Simulation summary

bare Re(0001), ordered monolayer of the carboxylic acid C9H18O2 (R-COOH → RCOO* + ½ H2, R = octyl), 4.36 molecules per nm², 2 per cell by BEEF-vdW on rev-vdW-DF2 geometries (remark: not checked against measurements) -> reaction energy per molecule relative to the uncoated surface and gas-phase molecules (negative = favorable) -1.67 eV, bare-surface work function Φ0 5.23 eV
clean wurtzite ZnO(10-10), ordered monolayer of the carboxylic acid C7HF5O2 (R-COOH → RCOO* + H*, R = pentafluorophenyl, H* on a surface anion), 2.39 × 10¹⁴ molecules/cm², 2 per cell by rev-vdW-DF2 (remark: not checked against measurements) -> reaction energy per molecule relative to the uncoated surface and gas-phase molecules (negative = favorable) -2.72 eV, areal reaction energy ΔE/A (uncoated surface and gas as reference, ΔE < 0 favorable) -6.5 eV/nm²
pristine (1-102) face of the α polymorph of Al2O3, ordered monolayer of the carboxylic acid C9H18O2 (R-COOH → RCOO* + H*, R = octyl, H* on a surface anion), 4.11 × 10¹⁴ molecules/cm², 1 per cell by BEEF-vdW on rev-vdW-DF2 geometries (remark: not checked against measurements) -> reaction energy per molecule relative to the uncoated surface and gas-phase molecules (negative = favorable) -3.10 eV
clean Ir(111) single-crystal surface, ordered monolayer of the alcohol C4H10O (R-OH → RO* + ½ H2, R = butyl), 3.93 × 10¹⁴ molecules/cm², 1 per cell by BEEF-vdW on rev-vdW-DF2 geometries (remark: not checked against measurements; a thicker slab probably binds a little more strongly) -> reaction energy per molecule relative to the uncoated surface and gas-phase molecules (negative = favorable) 0.12 eV
clean Ru(10-10) single-crystal surface, ordered monolayer of the phosphonic acid C4H11O3P (R-PO(OH)2 → RPO3H* + ½ H2, R = butyl), 3.49 × 10¹⁴ molecules/cm², 2 per cell by r²SCAN+rVV10 on rev-vdW-DF2 geometries (remark: not checked against measurements) -> reaction energy per molecule relative to the uncoated surface and gas-phase molecules (negative = favorable) -2.80 eV, bare-surface work function Φ0 4.83 eV
bare NiAl(110), ordered monolayer of the sulfonic acid C6H6O3S (R-SO3H → RSO3* + ½ H2, R = phenyl), 3.46 molecules per nm², 2 per cell by BEEF-vdW on rev-vdW-DF2 geometries (remark: not checked against measurements) -> reaction energy per molecule relative to the uncoated surface and gas-phase molecules (negative = favorable) -1.75 eV, bare-surface work function Φ0 4.91 eV
bare monoclinic ZrO2(-111), ordered monolayer of the carboxylic acid C13H23F3O2 (R-COOH → RCOO* + H*, R = 12,12,12-trifluorododecyl, H* on a surface anion), 2.25 molecules per nm², 1 per cell by rev-vdW-DF2 (remark: not checked against measurements) -> reaction energy per molecule relative to the uncoated surface and gas-phase molecules (negative = favorable) -3.24 eV, areal reaction energy ΔE/A (uncoated surface and gas as reference, ΔE < 0 favorable) -7.3 eV/nm²
clean Pt(111) single-crystal surface, ordered monolayer of the thiol C11H24OS (R-SH → RS* + ½ H2, R = 11-hydroxyundecyl), 5 × 10¹⁴ molecules/cm², 1 per cell by optB88-vdW on rev-vdW-DF2 geometries (remark: not checked against measurements) -> reaction energy per molecule relative to the uncoated surface and gas-phase molecules (negative = favorable) -2.66 eV
bare Ag(111), ordered monolayer of the thiol C11H25NS (R-SH → RS* + ½ H2, R = 11-aminoundecyl), 5.56 molecules per nm², 2 per cell by BEEF-vdW on rev-vdW-DF2 geometries (remark: not checked against measurements; without the metal adatoms that real thiolates bind) -> reaction energy per molecule relative to the uncoated surface and gas-phase molecules (negative = favorable) -1.04 eV
clean TiN(100) surface, ordered monolayer of the phosphonic acid C11H25O4P (R-PO(OH)2 → RPO3H* + ½ H2, R = 11-hydroxyundecyl), 4.48 × 10¹⁴ molecules/cm², 2 per cell by BEEF-vdW on rev-vdW-DF2 geometries (remark: not checked against measurements) -> reaction energy per molecule relative to the uncoated surface and gas-phase molecules (negative = favorable) -3.37 eV, bare-surface work function Φ0 3.14 eV
bare Mo(110), ordered monolayer of the sulfonic acid C6H6O3S (R-SO3H → RSO3* + ½ H2, R = phenyl), 4.09 molecules per nm², 2 per cell by optB88-vdW on rev-vdW-DF2 geometries (remark: not checked against measurements) -> reaction energy per molecule relative to the uncoated surface and gas-phase molecules (negative = favorable) -3.10 eV
clean β-Mo2N (001) surface, ordered monolayer of the carboxylic acid C13H26O2 (R-COOH → RCOO* + ½ H2, R = dodecyl), 5.54 × 10¹⁴ molecules/cm², 1 per cell by rev-vdW-DF2 (remark: not checked against measurements; r2SCAN+rVV10's magnetism here may be an artefact; the uncoated surface has a lower, rebuilt form) -> reaction energy per molecule relative to the uncoated surface and gas-phase molecules (negative = favorable) -3.32 eV, areal reaction energy ΔE/A (uncoated surface and gas as reference, ΔE < 0 favorable) -18.4 eV/nm²
bare Rh(111), ordered monolayer of the thiol C12H10S (R-SH → RS* + ½ H2, R = biphenyl-4-yl), 4.6 molecules per nm², 2 per cell by BEEF-vdW on rev-vdW-DF2 geometries (remark: not checked against measurements) -> reaction energy per molecule relative to the uncoated surface and gas-phase molecules (negative = favorable) -1.66 eV, bare-surface work function Φ0 5.36 eV
bare ZrN(100), ordered monolayer of the amine C8H19N (R-NH2 → RNH2*, R = octyl), 3.18 molecules per nm², 1 per cell by rev-vdW-DF2 (remark: not checked against measurements) -> reaction energy per molecule relative to the uncoated surface and gas-phase molecules (negative = favorable) -1.59 eV, areal reaction energy ΔE/A (uncoated surface and gas as reference, ΔE < 0 favorable) -5.1 eV/nm², bare-surface work function Φ0 2.73 eV
clean Nb(110) single-crystal surface, ordered monolayer of the phosphonic acid C4H11O3P (R-PO(OH)2 → RPO3H* + ½ H2, R = butyl), 3.72 × 10¹⁴ molecules/cm², 2 per cell by rev-vdW-DF2 (remark: not checked against measurements) -> reaction energy per molecule relative to the uncoated surface and gas-phase molecules (negative = favorable) -3.35 eV, areal reaction energy ΔE/A (uncoated surface and gas as reference, ΔE < 0 favorable) -12.5 eV/nm², bare-surface work function Φ0 4.70 eV
4H-SiC(0001), with one OH on each top Si atom, ordered monolayer of the aminosilane C10H12F5NSi (O-H* + R-SiMe2(NMe2) → O-SiMe2R* + HNMe2, R = pentafluorophenyl), 2.04 molecules per nm², 1 per cell by r²SCAN+rVV10 on rev-vdW-DF2 geometries (remark: not checked against measurements; on the hexagonally stacked one of this polytype's two terraces) -> reaction energy per molecule relative to the uncoated surface and gas-phase molecules (negative = favorable) -0.42 eV
clean Au(111) single-crystal surface, ordered monolayer of the carboxylic acid C12H24O3 (R-COOH → RCOO* + ½ H2, R = 11-hydroxyundecyl), 5.49 × 10¹⁴ molecules/cm², 2 per cell by r²SCAN+rVV10 on rev-vdW-DF2 geometries (remark: not checked against measurements; without the herringbone reconstruction) -> reaction energy per molecule relative to the uncoated surface and gas-phase molecules (negative = favorable) -0.94 eV, bare-surface work function Φ0 5.28 eV
uncoated rutile-phase TiO2(110), ordered monolayer of the phosphonic acid C12H24F3O3P (R-PO(OH)2 → RPO3H* + H*, R = 12,12,12-trifluorododecyl, H* on a surface anion), 3.49 × 10¹⁴ molecules/cm², 2 per cell by rev-vdW-DF2 (remark: not checked against measurements; sensitive to the slab's thickness; protons moved, so the layer isn't quite the equation's product) -> reaction energy per molecule relative to the uncoated surface and gas-phase molecules (negative = favorable) -3.30 eV, areal reaction energy ΔE/A (uncoated surface and gas as reference, ΔE < 0 favorable) -11.5 eV/nm²
clean GaN(10-10) surface, ordered monolayer of the carboxylic acid C13H23F3O2 (R-COOH → RCOO* + H*, R = 12,12,12-trifluorododecyl, H* on a surface anion), 2.43 × 10¹⁴ molecules/cm², 2 per cell by rev-vdW-DF2 (remark: not checked against measurements) -> reaction energy per molecule relative to the uncoated surface and gas-phase molecules (negative = favorable) -4.28 eV, areal reaction energy ΔE/A (uncoated surface and gas as reference, ΔE < 0 favorable) -10.4 eV/nm²
clean β-Ga2O3 (010) surface, ordered monolayer of the carboxylic acid C19H38O2 (R-COOH → RCOO* + H*, R = octadecyl, H* on a surface anion), 4.37 × 10¹⁴ molecules/cm², 3 per cell by optB88-vdW on rev-vdW-DF2 geometries (remark: not checked against measurements; the uncoated surface has a lower, rebuilt form) -> reaction energy per molecule relative to the uncoated surface and gas-phase molecules (negative = favorable) -4.52 eV
bare CoSi2(111), ending in a Si-Co-Si trilayer, ordered monolayer of the thiol C4H10S (R-SH → RS* + ½ H2, R = butyl), 4.1 × 10¹⁴ molecules/cm², 2 per cell by optB88-vdW on rev-vdW-DF2 geometries (remark: not checked against measurements) -> reaction energy per molecule relative to the uncoated surface and gas-phase molecules (negative = favorable) -1.59 eV
clean AlN(10-10) surface, ordered monolayer of the phosphonic acid C4H11O3P (R-PO(OH)2 → RPO3H* + H*, R = butyl, H* on a surface anion), 4.32 × 10¹⁴ molecules/cm², 2 per cell by rev-vdW-DF2 (remark: not checked against measurements; protons moved, so the layer isn't quite the equation's product; the molecules pull a cation off the surface, and may etch it) -> reaction energy per molecule relative to the uncoated surface and gas-phase molecules (negative = favorable) -5.85 eV, areal reaction energy ΔE/A (uncoated surface and gas as reference, ΔE < 0 favorable) -25.3 eV/nm²
bare WC(0001), ending in W, ordered monolayer of the carboxylic acid C11H5F17O2 (R-COOH → RCOO* + ½ H2, R = 1H,1H,2H,2H-perfluorodecyl), 2.73 molecules per nm², 1 per cell by BEEF-vdW on rev-vdW-DF2 geometries (remark: not checked against measurements; a carboxylate has bent over, and binds through its carbon too) -> reaction energy per molecule relative to the uncoated surface and gas-phase molecules (negative = favorable) -1.91 eV
clean Cu(110) single-crystal surface, ordered monolayer of the phosphonic acid C12H27O3P (R-PO(OH)2 → RPO3H* + ½ H2, R = dodecyl), 3.72 × 10¹⁴ molecules/cm², 1 per cell by rev-vdW-DF2 (remark: not checked against measurements; a thicker slab binds a little more weakly) -> reaction energy per molecule relative to the uncoated surface and gas-phase molecules (negative = favorable) -2.83 eV, areal reaction energy ΔE/A (uncoated surface and gas as reference, ΔE < 0 favorable) -10.5 eV/nm²
clean Al(111) single-crystal surface, ordered monolayer of the thiol C12H10S (R-SH → RS* + ½ H2, R = biphenyl-4-yl), 4.84 × 10¹⁴ molecules/cm², 2 per cell by r²SCAN+rVV10 on rev-vdW-DF2 geometries (remark: not checked against measurements; a thicker slab binds a little more weakly) -> reaction energy per molecule relative to the uncoated surface and gas-phase molecules (negative = favorable) -1.68 eV
clean RuAl(110) surface, ordered monolayer of the phosphonic acid C12H24F3O3P (R-PO(OH)2 → RPO3H* + ½ H2, R = 12,12,12-trifluorododecyl), 3.19 × 10¹⁴ molecules/cm², 2 per cell by optB88-vdW on rev-vdW-DF2 geometries (remark: not checked against measurements; r2SCAN+rVV10's magnetism here may be an artefact) -> reaction energy per molecule relative to the uncoated surface and gas-phase molecules (negative = favorable) -3.51 eV
bare Co(0001), ordered monolayer of the carboxylic acid C7H5F9O2 (R-COOH → RCOO* + ½ H2, R = 1H,1H,2H,2H-perfluorohexyl), 2.72 molecules per nm², 1 per cell by rev-vdW-DF2 (remark: not checked against measurements) -> reaction energy per molecule relative to the uncoated surface and gas-phase molecules (negative = favorable) -1.34 eV, areal reaction energy ΔE/A (uncoated surface and gas as reference, ΔE < 0 favorable) -3.7 eV/nm², bare-surface work function Φ0 5.23 eV
clean Ta(110) single-crystal surface, ordered monolayer of the phosphonic acid C11H23O3P (R-PO(OH)2 → RPO3H* + ½ H2, R = undec-10-enyl), 3.72 × 10¹⁴ molecules/cm², 2 per cell by optB88-vdW on rev-vdW-DF2 geometries (remark: not checked against measurements) -> reaction energy per molecule relative to the uncoated surface and gas-phase molecules (negative = favorable) -4.38 eV
clean Ni(111) single-crystal surface, ordered monolayer of the phosphonic acid C2H7O3P (R-PO(OH)2 → RPO3H* + ½ H2, R = ethyl), 3.85 × 10¹⁴ molecules/cm², 1 per cell by optB88-vdW on rev-vdW-DF2 geometries (remark: not checked against measurements) -> reaction energy per molecule relative to the uncoated surface and gas-phase molecules (negative = favorable) -1.70 eV
hydroxylated rutile SnO2(110), with 4.7 terminal OH and 4.7 bridging OH per nm², ordered monolayer of the aminosilane C8H21NSi (O-H* + R-SiMe2(NMe2) → O-SiMe2R* + HNMe2, R = butyl), 3.11 × 10¹⁴ molecules/cm², 2 per cell by rev-vdW-DF2 (remark: not checked against measurements; sensitive to the slab's thickness) -> reaction energy per molecule relative to the uncoated surface and gas-phase molecules (negative = favorable) -0.53 eV, areal reaction energy ΔE/A (uncoated surface and gas as reference, ΔE < 0 favorable) -1.6 eV/nm²
bare rutile GeO2(110), ordered monolayer of the sulfonic acid C8H18O3S (R-SO3H → RSO3* + H*, R = octyl, H* on a surface anion), 3.74 molecules per nm², 2 per cell by rev-vdW-DF2 (remark: not checked against measurements; sensitive to the slab's thickness) -> reaction energy per molecule relative to the uncoated surface and gas-phase molecules (negative = favorable) -2.52 eV, areal reaction energy ΔE/A (uncoated surface and gas as reference, ΔE < 0 favorable) -9.4 eV/nm²
clean (001) surface of monoclinic HfO2, ordered monolayer of the phosphonic acid C11H23O3P (R-PO(OH)2 → RPO3H* + H*, R = undec-10-enyl, H* on a surface anion), 2.53 × 10¹⁴ molecules/cm², 2 per cell by optB88-vdW on rev-vdW-DF2 geometries (remark: not checked against measurements; the surface may rebuild to a lower form; protons moved, so the layer isn't quite the equation's product; includes a rearrangement of the surface) -> reaction energy per molecule relative to the uncoated surface and gas-phase molecules (negative = favorable) -4.86 eV